{"compound": "GaAs (gallium arsenide)", "system": "platinum dopant on a gallium site, charge -2, spin 1/2, about Cs symmetry, nucleus: As with 1 Pt at 2.42 Å and 3 Ga at 2.43 to 2.44 Å, 2.42 Å from the atom with the most spin", "method": "r²SCAN on HSE06 geometries", "remark": "the isotropic part lacks core polarization; in a test radical the isotropic part was over 25% off the all-electron value", "⁷⁵As isotropic hfcc [MHz]": 433, "⁷⁵As anisotropic HFCC (A∥ − A_iso)/2 [MHz]": 47.2}